Formula & System & Method & Remark & Log10 of the uptake rate on Mo(110) over that on AlN (250 °C) & Log10 of the uptake rate on Mo(110) over that on AlN (400 °C) & Log10 of the uptake rate on Mo(110) over that on AlN (550 °C) \\
\hline
clean Mo(110) vs. AlN(0001) with 75% of the top-layer Al atoms capped by NH2 and the other 25% by NH3 & initial uptake of MoOCl4 with no inhibitor, precursor at 10 Pa & transition-state theory on r2SCAN+rVV10 (no better than guessing on published processes) & this method missed its lab check on sticking probabilities; first steps on ideal surfaces, not a film's selectivity; this approach missed its lab check on selectivity; uptake on Mo(110) may be too high & 4.1 & 4.3 & 4.3 \\